Computed values

Formula; Space group; Functional; Remark; net magnetic moment μ [μB per atom]
CaY2PtAs3; #194; r²SCAN; -; 0.00
Li2LaMg; Cmcm; r²SCAN; -; 0.00
LiAcSb2S; #129; r2SCAN+rVV10; -; 0.00
NiAs-type MgS; P63/mmc; r²SCAN; -; 0.00
Li2CeMoN4; #121; r²SCAN; -; 0.00
MgAuN; #216; r²SCAN; -; 0.00
Na3AgSn; #160; r2SCAN+rVV10; -; 0.00
Cs2AgBiI6; #87; r2SCAN+rVV10; -; 0.00
TiNF; #109; r2SCAN+rVV10; -; 0.00
rock-salt TiC; Fm-3m; r2SCAN+rVV10; -; 0.00
NbCo2P3; P-6m2; r²SCAN; -; 0.00
Na2LiAuTe2; #15; r2SCAN+rVV10; -; 0.00
CsBrF2; P4/mmm; HSE06; -; 0.00
HfTaCN; R3m; r²SCAN; -; 0.00
Ti2MoFe; Fm-3m; r²SCAN; -; 0.31
Be; #194; r2SCAN+rVV10; -; 0.00
La3ZnBr3; #221; r²SCAN; -; 0.00
Na5Li2P5O16; #15; r2SCAN+rVV10; -; 0.00
AcN; R3m; r2SCAN+rVV10; -; 0.00
Tl4SrSe3; #140; r2SCAN+rVV10; -; 0.00
TiNbCCl2; #156; r²SCAN; -; 0.00
ZrNCl; #129; r²SCAN; -; 0.00
BiScBr6; R3; r2SCAN+rVV10; -; 0.00
K2SnI2F2; I4/mmm; optB86b-vdW; -; 0.00
LiH4Cl5; #82; r²SCAN; -; 0.00
PbF2; Pmn21; r²SCAN; -; 0.00
ThPdAs2; #129; r²SCAN; the magnetic order is undecided; 0.04
Rb3ScP2; #72; r²SCAN; -; 0.00
Sc2GeO; #166; r²SCAN; -; 0.00
LiSr2PdH5; P4mm; r²SCAN; -; 0.00
BaMgSi; #129; r2SCAN+rVV10; -; 0.00
LiScS2; Cmmm; r²SCAN; -; 0.00